Computed values

DD-PBE0 on HSE06 geometries gives Al-site Mg complexed with Al-site Mg in θ-Al2O3 [No. 12] (charge +1, spin 3/2, on the Al site with 4 O at a mean 1.77 Å and the Al site with 6 O at a mean 1.93 Å, about C1 symmetry, nucleus: O with 2 Al at 1.82 to 1.92 Å and 1 Mg at 1.93 Å, 2.97 Å from the atom with the most spin) a ¹⁷O isotropic hyperfine coupling constant of -24.4 MHz, a ¹⁷O dipolar hyperfine coupling T (A∥ = a_iso + 2T) of -35.7 MHz, a ¹⁷O quadrupolar coupling constant C_Q of -10.7 MHz and an atomic spin population (Voronoi partitioning) of 0.670 electrons.

DFT-HSE06 gives Ag on Hf's site in monoclinic HfO2 [P21/c] (charge 0, spin 1/2, about C1 symmetry, nucleus: O with 3 Hf at 2.06 to 2.16 Å and 1 O at 2.36 Å, 2.36 Å from the atom with the most spin) a ¹⁷O isotropic hyperfine coupling constant of -35.1 MHz, a ¹⁷O dipolar hyperfine coupling T (A∥ = a_iso + 2T) of -30.2 MHz, a ¹⁷O quadrupolar coupling constant C_Q of -2.33 MHz, an asymmetry parameter η of 0.46, an atomic spin population (Voronoi partitioning) of 0.178 electrons and a l = 0 projected spin population in the atom's PAW sphere of 0.006 electrons.

DFT-HSE06 gives Zr-site Hf complexed with an O self-interstitial in monoclinic O2Zr (charge +1, spin 1/2, about C1 symmetry, nucleus: O with 1 O at 1.37 Å, 2 Zr at 2.19 to 2.58 Å and 1 Hf at 2.81 Å, part of the defect and with the most spin) (remark: this charge is never the stable one) a ¹⁷O isotropic hyperfine coupling constant of -45.2 MHz, a ¹⁷O dipolar hyperfine coupling T (A∥ = a_iso + 2T) of -103 MHz, an atomic spin population (Voronoi partitioning) of 0.560 electrons, a l = 0 projected spin population in the atom's PAW sphere of 0.009 electrons and a site-projected net spin of p character (PAW sphere) of 0.508 electrons.